Calculated properties

1. 3C-SiC (space group F-43m), Au on Si's site, 3C polytype, charge +1, spin 1, about C1 symmetry, nucleus: C with 4 Si at 1.88 to 1.89 Å, 2.92 Å from the atom with the most spin, mean of 3 alike: HSE06 (remark: the ground state is unsure) carbon-13 contact hyperfine coupling 7.04 MHz, dipolar part of the ¹³C hyperfine interaction, (A∥ − A_iso)/2 2.01 MHz, N↑ − N↓ in the atom's Voronoi cell 0.036 electrons, site-projected net spin of s character (PAW sphere) 0.003 electrons, Np↑ − Np↓ in the atom's PAW sphere 0.021 electrons
2. Rh(cod)Cp adsorbed on Rh(211) precovered with 7.3 CO per nm², 1.78 nm² cell, cod: 1,5-cyclooctadiene: rev-vdW-DF2 minimum Rh-Rh bond length between adsorbate and surface 2.66 Å, minimum adsorbate–surface C–Rh distance 2.21 Å, maximum Rh-C bond length within the adsorbate 2.23 Å, largest C-C bond length inside the adsorbate 1.55 Å
3. interstitial hydrogen in amorphous gallium zinc oxide (Ga:Zn = 1:1): HSE06 (remark: a learned potential made the glass; the activation energy is too high, to judge by measurements) inter-sample standard deviation of the long-range activation barrier for migration from the deepest site, charge state +1 0.12 eV
4. (2×1)-reconstructed Ge(100) surface with one Ge–SH and one Ge–H per dimer, all Ge–SH on the same side of the row, surface S atom (bonded to H and Ge, and to In of the adsorbate; 0.2 Å below the adsorbate-free surface's top heavy atom) beside the adsorbed product of the step S-H* + InMe3 → S-InMe2* + CH4, at a coverage of 0.78/nm²: r2SCAN ΔSCF on r2SCAN+rVV10 geometries (remark: its lab check passed, but had no case like this; the product may have lower forms) binding energy Eb of the sulfur 2p3/2 level with respect to the vacuum level of the surface without adsorbates (calibrated to one measured line) 167.85 eV
5. additional O atom in a-Ru₇₀Ta₃₀, model-averaged, half filling of the ground-state site, ideal triplet O₂ gas: r²SCAN (remark: not checked against measurements; the glass itself settled at a site, which makes this unsure; a most stable site has a host atom moved to another place, and a lower one may have been missed; a learned potential made the glass) base-10 logarithm of the gas pressure in bar at 25 °C -85.9, base-10 logarithm of the gas pressure in bar at 100 °C -66.8, base-10 logarithm of the gas pressure in bar at 400 °C -33.1
6. gas-phase formation of RuO(SiHCl₂)F₃ and HF from RuOF₄ and SiH₂Cl₂ by silylation: ωB97X-D3(BJ) d(Ru-F) for the reacting bond of reactant 1 1.83 Å, first-reactant Mayer bond order for the Ru–F bond that undergoes reaction 0.83, atomic charge of Ru in the first reactant from Hirshfeld population analysis 1.00 e, internuclear distance of the reacting H–Si bond in the second reactant 1.47 Å, Mayer bond index for the H-Si bond that reacts in the second reactant 0.94
7. a-InGaZnO (In:Ga:Zn = 1:3:2), O atom (neighbours Ga at 1.80 Å (which has 4 O), Ga at 1.86 Å (4 O), Zn at 2.05 Å (5 O); 3.01 Å from the defect) at an O vacancy (charge 0; the missing O was bonded to 1 In and 2 Ga; nearest metals Ga at 1.8 Å, In at 1.8 Å, Ga at 2.8 Å, Ga at 3.3 Å and Zn at 3.3 Å): LAK with a full core hole on r2SCAN geometries (remark: such values missed their lab check; a learned potential made the glass) O K-edge XAS onset shift vs. the same atom in the defect-free structure -0.57 eV, O K-edge absorption centroid shift relative to the same atom without the defect 0.48 eV
8. CH₃OH* dissociation to CH₂OH* and H* on Ir(111) with 1.9 preadsorbed methylcyclopentadienyl groups per nm², A = 1.61 nm²: rev-vdW-DF2 (remark: this method missed its lab check on clean surfaces' barriers; it binds differently on the clean surface; the clean surface's cell may differ in width) ΔEa,app (covered − clean), with gas-phase reference states 0.21 eV
9. zb-AlN:Li,Ta with Li on 4.17% and Ta on 4.17% of cation sites, zero pressure, one Al₄₄Li₂Ta₂N₄₈ SQS: PBEsol (remark: not checked against measurements) energy above the wurtzite phase 82.1 meV per formula unit
10. Ni3Al (space group Pm-3m), I trapped at a vacancy of Ni, I next to 11 Ni and 1 Al, one Al atom moved from its own site to a site of Ni, including the vacancy's formation, I taken from I2 gas, removed Ni referred to the pure element: r²SCAN (remark: not checked against measurements; run without spin, though r2SCAN would give the crystal moments) solution energy without ZPE correction 3.06 eV, solution energy E_sol including zero-point energy 3.08 eV
11. NH₂NH on C₆H₆-precovered Mo(110) (1.7 C₆H₆/nm²), A = 1.75 nm²: RPBE//rev-vdW-DF2 (remark: the same calculation in rev-vdW-DF2 missed its lab check on clean surfaces; the clean surface's cell may differ in width) coverage-induced change in adsorption energy from the clean surface (positive if weaker) 0.42 eV
12. fluorinated monoclinic HfO2(-111), with 18.3 F per nm², one impact of a neutral 25 eV He atom, incident along the normal, on a line that passes 1.14 Å from F 1.0 Å above the top and 1.30 Å from Hf 0.5 Å below the top, slab at 0 K, depths below the host's highest atom, negative above it: r2SCAN molecular dynamics (remark: the slab is thin for this impact; one trajectory, not a mean) depth of the incident particle at 12.3 fs 0.26 Å, depth of the incident particle at 14.4 fs 0.84 Å, depth of the incident particle at 34.6 fs 4.47 Å, depth of the incident particle at 43.3 fs 5.88 Å, depth of the incident particle at 107.4 fs 5.94 Å, depth of the incident particle at 182.8 fs 4.82 Å
13. Al(CH3)3 adsorbed on Al-terminated RuAl(100) precovered with 11.2 CO per nm², 1.07 nm² cell: rev-vdW-DF2 (remark: this method missed its lab check on clean surfaces; it may split as it lands; it binds differently on the clean surface) coverage-induced change in adsorption energy from the clean surface (positive if weaker) 1.19 eV
14. h-boron nitride, Si at the B position, expt. lattice, charge state 0, total spin 1/2, point group ≈ C3v: PBEsol on HSE06 geometries total boron spin population 0.14 electrons, total nitrogen spin population 0.32 electrons, total silicon spin population 0.55 electrons
15. wurtzite Al₀.₆₇Sc₀.₃₃N(0001) capacitor with short-circuited Mo(110) electrodes, 8 cation planes thick, ordered alloy with zigzag chains of the rarer cation, bcc Mo strained to fit the film, single domain, with Y in place of all the outermost cations at its top interface: LDA on r2SCAN+rVV10 geometries (remark: not checked against measurements; an interface reacted; an energy is sensitive to spin) net energy change on reversing the polarization from down to up 0.29 J/m²
16. polar Pca2₁ phase of HfO₂ doped with N on 3.12% of anion sites and compensated by vacancies on 1.56% of O sites, single-domain (001)-oriented film, 0% biaxial strain, Hf₃₂O₆₁N₂ supercell, axis 1 along the long axis, axis 3 along the polarization referenced to fluorite: r2SCAN+rVV10 (remark: not checked against measurements) d33,f (clamped film, out-of-plane) -2.62 pm/V
17. α-quartz GeO2 (space group P3121), N on O's site next to N on O's site, in its lowest form at each charge: HSE06 (remark: not checked against measurements) lowest principal value of the force dipole tensor at defect charge q = 0 (positive when it dilates the crystal) -13.8 eV, second-largest principal component of the elastic dipole tensor for charge state 0 (positive if the defect expands the lattice) -3.9 eV, elastic dipole tensor, max. principal value (q = 0, > 0 for expansion) 4.0 eV
18. the gas-phase dissociative electron attachment e⁻ + Si(OMe)3(dmae) → Si(OMe)3 + dmae⁻, dmae: 2-dimethylaminoethoxo: r2SCAN-D4//ωB97X-D3(BJ) (remark: not checked against measurements) 0 K thermochemical limit for the reaction 3.28 eV
19. amorphous In-Zn-O with In:Zn = 1:5, in the absence of defects: r²SCAN (remark: such values missed their lab check, which had only other elements; a learned potential made the glass) average absolute indium-115 quadrupole coupling constant C_Q (mean of 6 quenched samples) 182 MHz, minimum over 6 quenched structures of the average absolute quadrupolar coupling C_Q for ¹¹⁵In 143 MHz, maximum over 6 quenched structures of the average absolute quadrupolar coupling C_Q for ¹¹⁵In 209 MHz, 1σ sample-to-sample spread in the mean absolute ¹¹⁵In quadrupolar coupling constant C_Q across 6 quenched samples 23 MHz
20. β-Ga2O3 (space group C2/m), Pd on Ga's site, charge -1, spin 1, on the Ga site with 6 O at a mean 2.00 Å, about Cs symmetry, nucleus: O with 2 Ga at 1.79 Å and 1 Pd at 2.12 Å, 2.12 Å from the atom with the most spin: HSE06 ¹⁷O isotropic hyperfine coupling constant -47.5 MHz, axial component of the ¹⁷O hyperfine tensor, (A∥ − A_iso)/2 -5.97 MHz, ¹⁷O nuclear quadrupole coupling e²Qq/h 6.65 MHz, asymmetry parameter η 0.23, N↑ − N↓ in the atom's Voronoi cell 0.071 electrons, site-projected net spin of s character (PAW sphere) 0.011 electrons
21. H at the coincidence interface of Cu(111) with Mo(110), one solute atom per 1.11 nm², matched at 10:8 surface cells, rotated by 5.3°, Mo strained by 0.3% and -1.7%: r²SCAN (remark: not checked against measurements; an idealized interface, with no sites tried inside the Mo) min E_seg vs. interstitial solute in bulk Cu (E_seg < 0: segregation favored) -0.42 eV
22. amorphous Ga-Zn-O with Ga:Zn = 5:1, O atom (bonded to 2 Ga and 1 Zn; 2.87 Å from the defect) at an O vacancy with one H 2.1 Å away (charge -1; as H on metal; the missing O was bonded to 3 Ga; the metals nearest to the vacant site are Ga at 1.5 Å, Ga at 1.6 Å, Ga at 2.1 Å, Ga at 3.2 Å and Zn at 3.3 Å): r²SCAN (remark: not checked against measurements; a learned potential made the glass; metals trap two of the electrons; without the cell's charged background, about 0.2 eV higher per unit of positive charge; with the core hole its sign may differ) O 1s binding energy shift in the initial-state approximation, relative to the O mean in the pristine film 0.07 eV, initial-state O 1s core-level shift (CLS) from the same atom's binding energy in the pristine structure -0.20 eV
23. zinc-blende BP (space group F-43m), interstitial C, neutral, 1e20 defects/cm³, 300 K, relaxation-time approximation: r2SCAN + T-matrix and Boltzmann transport (remark: this method missed its lab check) frequency below which phonons contribute 50% of κL 3.6 THz, phonon mean free path Λ corresponding to a normalized cumulative thermal conductivity of 50% 190 nm
24. gaseous NbF4(NHMe), name: tetrafluoro(methylamido)niobium: binary-encounter-Bethe (BEB) theory on G0W0 levels//ωB97X-D3(BJ) (remark: not checked against measurements) total electron impact ionisation cross-section at 100 eV 13.8 Å², total electron impact ionisation cross-section at 200 eV 12.2 Å², total electron impact ionisation cross-section at 500 eV 7.78 Å², total electron impact ionisation cross-section at 1000 eV 4.89 Å²
25. α-quartz silicon dioxide, C–Na complex (C(O)–Naᵢ), charge 0, spin 1/2, about C1 symmetry, nucleus: Si with 3 O at 1.61 to 1.64 Å and 1 C at 1.82 Å, 1.82 Å from the atom with the most spin: PBEsol on HSE06 geometries N↑ − N↓ in the atom's Voronoi cell 0.018 electrons
26. SiOCH(CH3)2 adsorbed on Si/Ti-terminated Ti5Si3(0001): r2SCAN+rVV10//rev-vdW-DF2 (remark: the same calculation in rev-vdW-DF2 missed its lab check; run without spin, with rev-vdW-DF2's change with spin added; the program warned about an electronic state) energy of formation from CH₄(g), H₂O(g), SiH₄(g) and H₂(g) 0.44 eV
27. SiHI adsorbed on Ru/Si-terminated CsCl-type RuSi(110) precovered with 14.4 Si per nm², 0.97 nm² cell: optB88-vdW//rev-vdW-DF2 (remark: the same calculation in rev-vdW-DF2 missed its lab check on clean surfaces; the surface itself rearranges) formation energy referenced to gas-phase SiH₄, HI and H₂ -1.30 eV, coverage-induced change in adsorption energy from the clean surface (positive if weaker) 0.46 eV
28. the gas-phase protolysis Ru(CH3)Cp(CO)2 + CH3OH → Ru(CH3O)Cp(CO)2 + CH4: ωB97M-V//ωB97X-D3(BJ) Eckart transmission coefficient for the highest-energy transition state at 100 °C 3.7, Eckart transmission coefficient for the highest-energy transition state at 200 °C 2.1, Eckart transmission coefficient for the highest-energy transition state at 300 °C 1.6, Eckart transmission coefficient for the highest-energy transition state at 400 °C 1.4
29. amorphous InGaZnO₄ with an unpassivated surface, etch step *In + *OH + HBr(g) → *In-Br + H2O(g) (HBr turning OH into H2O, with its Br going to In; once the site has reacted with 1 HBr), cell area 1.16 nm²: HSE06-D3(BJ)//r2SCAN+rVV10 (remark: not checked against measurements; one patch of a glass that a learned potential made; other bonds change too; the path doesn't form the gaseous product; the reference surface relaxed to a lower form) activation energy of the reverse reaction, measured from the adsorbed products 1.43 eV
30. H₃O⁺-assisted Si–N scission of Si(OSiH₃)(NH₂)₂-NHSiH₃ (SiON cluster model) by H₃PO₄ in water, 3 additional explicit water molecules, 1 M preassociated etchant, associative pathway: ωB97M-V/SMD//B3LYP-D4 (remark: this method missed its lab check) Gibbs energy change ΔG for forming the prereaction complex from the separated reactants at 25 °C -9.6 kJ mol⁻¹, Gibbs free energy change at 25 °C from the separated reactants to transition state 1 (Si-O bond-forming step) -5.6 kJ mol⁻¹, Gibbs energy change from the separated reactants to the first intermediate (adduct) at 25 °C -71.5 kJ mol⁻¹, Gibbs free energy change ΔG on going from the separated reactants to the second TS (Si–O bond formation) at 25 °C -37.4 kJ mol⁻¹, Gibbs free energy of the second intermediate (adduct) relative to the separated reactants at 25 °C -65.8 kJ mol⁻¹, free energy of the H-transfer transition state TS3 relative to the isolated reactants at 25 °C -60.1 kJ mol⁻¹
31. a-InGaZnO (In:Ga:Zn = 3:1:1), O atom (neighbours Ga at 1.94 Å (which has 4 O), Zn at 2.06 Å (4 O), In at 2.20 Å (5 O), In at 2.40 Å (5 O); 2.63 Å from the defect) at an O vacancy (charge +2; the missing O was bonded to 3 In; nearest metals In at 2.2 Å, In at 2.5 Å, In at 3.1 Å, Ga at 3.5 Å and In at 3.5 Å): r2SCAN with half a core hole (remark: such values missed their lab check; a learned potential made the glass) O K-edge XAS onset shift vs. the same atom in the defect-free structure -0.51 eV, O K-edge absorption centroid shift relative to the same atom without the defect -0.26 eV
32. gas-phase dissociation MnCp(C2Me2)(CO) → Mn(C2Me2)(CO) + Cp, C2Me2: 2-butyne: ωB97M-V//ωB97X-D3(BJ) (remark: not checked against measurements; a ground state's spin is unsure; spin-contaminated) bond dissociation energy at 0 K 3.33 eV